## lone Mo adatom on the Mn-alloyed Cu(111) surface, with Mn in 25% of top-layer sites
PBEsol results
remark: functionals disagree on its spin; the added element's arrangement is assumed
distance to the nearest Cu atom (at the easiest hop's saddle): 2.48 Å
height above the clean surface's outermost atom (at the easiest hop's saddle): 1.80 Å
Bader charge (at the easiest hop's saddle): 0.33 e
magnitude of its Hirshfeld spin moment (at the easiest hop's saddle): 3.53 μB